Q: What does r2SCAN give for the hafnium–vacancy pair moving on the gallium sublattice in alpha-GaN (path: the lowest for long-range travel within one plane, charge -2) (remark: a rival form or path lies close; not checked against measurements)?
A: The migration volume ΔV_m = ∂E_m/∂P is 0.8 Å^3, the dE_m/dε for in-plane biaxial strain, (001) plane (ε > 0 in tension) is 94 meV/%, the (∂E_m/∂ε)_min over orientations, uniaxial stress along [100], tension positive is -27 meV/% and the highest change in migration barrier per unit tensile strain over all orientations, uniaxial stress along [100] is 149 meV/%.

Task: estimate the RPBE//rev-vdW-DF2 result for the reaction N2H4* → NH2NH* + H* on Mo(110) precovered with 2.7 CH2CHCH2 per nm² (1.12 nm² cell) (remark: any barrier to entering the layer is left out).
Answer: apparent activation barrier, referenced to the gas-phase reactant 0.40 eV